Relaxed structures from a DFT study of the aqueous cleavage of the Si-O bond of SiF3-OSi(OH)3 (a cluster model of SiO2) by water; 6 further explicit waters

They can include metastable forms and fragments. Learned potentials proposed many of the starting structures.

The reactants' complex (3 F, 17 H, 11 O and 2 Si atoms, singlet), relaxed in B3LYP-D4 in a continuum of water:
33
pbc="F F F"
O 2.097 1.905 0.08
Si 1.472 0.564 -0.577
O 0.284 0.943 -1.63
O 2.721 -0.227 -1.245
O 0.775 -0.391 0.569
Si 0.446 -1.407 1.72
F -1.09 -1.78 1.821
F 0.956 -0.96 3.153
F 1.184 -2.796 1.458
O -1.018 1.109 2.48
O -2.699 1.037 0.348
O -0.535 -3.173 -1.361
O 2.217 -2.85 -1.721
O -1.267 3.182 -0.791
O -1.745 -0.784 -1.569
O 0.304 3.26 1.546
H 1.495 2.476 0.628
H -0.484 0.306 -1.694
H 2.59 -1.182 -1.474
H -1.516 1.104 3.311
H -1.698 1.035 1.76
H -2.42 0.312 -0.251
H -2.318 1.844 -0.069
H -0.678 -3.727 -0.579
H 0.442 -3.094 -1.455
H 2.49 -3.165 -2.598
H 2.718 -3.395 -1.093
H -0.768 3.411 0.022
H -0.696 2.512 -1.222
H -1.338 -1.684 -1.456
H -2.311 -0.846 -2.354
H -0.175 2.54 2.037
H 0.565 3.922 2.204

The products' complex (3 F, 17 H, 11 O and 2 Si atoms, singlet), relaxed in B3LYP-D4 in a continuum of water:
33
pbc="F F F"
O -0.193 1.923 2.646
Si 0.203 0.355 2.382
O 1.715 0.139 1.811
O 0.099 -0.454 3.798
O -0.924 -0.121 1.29
Si 1.485 -0.383 -2.053
F 2.532 -1.051 -3.113
F 1.636 -1.758 -1.053
F 1.346 0.981 -3.079
O -0.385 3.09 -3.073
O -0.387 -2.647 0.626
O -0.155 -0.669 -2.268
O 0.474 -3.137 3.27
O 2.085 0.56 -0.814
O -2.713 1.43 0.019
O -1.972 1.181 -2.389
H 0.357 2.451 3.243
H 1.875 0.296 0.845
H 0.264 -1.426 3.743
H 0.412 -2.495 0.084
H 0.375 2.478 -3.168
H -0.829 -1.062 0.965
H -0.056 -2.957 1.498
H -1.287 0.43 -2.368
H -0.508 -1.448 -1.812
H -0.067 -3.763 3.778
H 1.386 -3.457 3.369
H 2.16 1.505 -1.016
H -0.53 3.465 -3.956
H -2.064 0.879 0.532
H -2.601 2.336 0.347
H -1.444 2.008 -2.677
H -2.287 1.322 -1.407

An intermediate (3 F, 17 H, 11 O and 2 Si atoms, singlet), relaxed in B3LYP-D4 in a continuum of water:
33
pbc="F F F"
O -1.95 -0.415 -0.735
Si -1.9 0.77 0.408
O -3.182 0.7 1.426
O -2.064 2.204 -0.334
O -0.492 0.671 1.202
Si 0.372 0.097 2.48
F -0.055 0.607 3.971
F 1.462 1.429 2.351
F -0.671 -1.257 2.664
O 1.648 -0.971 2.302
O 1.521 -2.444 -0.01
O -0.263 0.085 -2.821
O 2.195 1.73 -0.334
O 0.103 2.674 -1.901
O 1.94 -0.499 -1.578
O -1.204 -2.741 0.426
H -1.735 -1.33 -0.416
H -3.262 -0.06 2.021
H -1.318 2.495 -0.917
H 1.629 -2.019 0.875
H -1.777 -3.523 0.47
H 1.753 -1.304 -0.94
H 2.512 -0.537 2.235
H -0.973 -0.167 -2.178
H -0.497 -0.312 -3.674
H 1.917 1.696 0.604
H 2.079 0.354 -1.015
H 0.158 3.428 -2.508
H 0.011 1.872 -2.464
H 1.099 -0.335 -2.122
H 1.48 2.215 -0.808
H -1.106 -2.418 1.347
H 0.57 -2.694 -0.024

An intermediate (3 F, 17 H, 11 O and 2 Si atoms, singlet), relaxed in B3LYP-D4 in a continuum of water:
33
pbc="F F F"
O -2.155 1.776 -1.754
Si -0.663 1.156 -1.584
O 0.208 1.626 -2.882
O -0.023 1.722 -0.176
O -0.705 -0.469 -1.526
Si -0.488 -1.838 -0.663
F 1.129 -2.02 -1.168
F -2.051 -1.813 0
F -0.841 -3.255 -1.385
O 2.447 0.024 -2.464
O -1.213 -0.944 2.904
O -1.664 1.552 2.013
O 2.463 -1.164 1.553
O -3.579 0.564 0.227
O 0.108 -1.754 0.941
O 2.614 1.076 0.051
H -2.811 1.413 -1.103
H 1.068 1.154 -2.963
H 0.938 1.544 -0.006
H 3.175 -0.207 -3.062
H 2.063 -0.825 -2.161
H -1.421 0 2.668
H -2.071 -1.384 3.009
H -1.005 1.708 1.293
H -1.655 2.342 2.574
H 3.127 -1.807 1.257
H 2.636 -0.336 1.033
H -3.201 -0.333 0.153
H -3.075 0.965 0.969
H 1.118 -1.564 1.161
H -0.497 -1.462 1.752
H 2.763 0.775 -0.879
H 3.261 1.778 0.218

The products' complex (3 F, 17 H, 11 O and 2 Si atoms, singlet), relaxed in B3LYP-D4 in a continuum of water:
33
pbc="F F F"
O -2.039 -1.812 2.51
Si -2.313 -0.284 1.984
O -3.331 0.308 3.119
O -3.033 -0.222 0.522
O -0.883 0.517 1.944
Si -0.018 -1.959 -1.21
F 0.765 -1.328 -2.562
F -0.002 -3.447 -1.88
F -0.667 -2.619 0.212
O 2.537 2.365 -0.102
O -0.254 2.1 -0.058
O 1.346 -1.483 -0.28
O -1.344 -0.991 -1.395
O -1.064 1.369 -2.69
O 3.261 -0.071 -1.09
O 1.335 -1.007 2.177
H -1.519 -2.347 1.881
H -3.581 1.243 3.08
H -2.462 -0.519 -0.238
H -0.67 1.112 1.159
H 2.833 3.139 -0.61
H 0.723 2.202 -0.093
H 3.053 0.848 -0.783
H -1.866 1.799 -3.027
H 1.33 -1.375 0.763
H -1.247 -0.226 -2.01
H 1.151 -1.77 2.749
H 0.53 -0.429 2.23
H 2.899 2.499 0.789
H 3.328 -0.016 -2.056
H 2.125 -0.911 -0.68
H -0.402 1.475 -3.392
H -0.525 1.842 -0.964

An intermediate (3 F, 17 H, 11 O and 2 Si atoms, singlet), relaxed in B3LYP-D4 in a continuum of water:
33
pbc="F F F"
O 2.422 0.908 -1.74
Si 0.956 0.381 -1.314
O -0.216 1.184 -2.134
O 0.803 -1.197 -1.619
O 0.732 0.616 0.334
Si 0.696 2.23 1.366
F 2.076 1.664 2.039
F 0.84 2.98 -0.074
F 0.832 3.665 2.191
O -1.46 -2.62 1.17
O -2.741 0.131 -1.587
O -1.623 -2.343 -1.527
O -2.457 0.003 1.19
O 0.826 -1.392 1.81
O -0.745 1.849 1.999
O 4.227 0.992 0.236
H 3.137 0.959 -1.047
H -0.214 2.153 -2.09
H -0.082 -1.651 -1.602
H -1.559 -2.713 0.192
H 4.874 1.712 0.168
H 0.781 -0.25 0.941
H -1.951 0.625 -1.899
H -1.865 -2.97 -2.224
H -2.19 -1.542 -1.654
H -1.821 -3.426 1.568
H -2.163 -0.927 1.295
H 0.031 -1.954 1.605
H 1.602 -1.941 1.615
H -1.303 1.096 1.651
H -2.633 0.096 0.228
H 3.682 1.217 1.011
H -3.494 0.465 -2.099
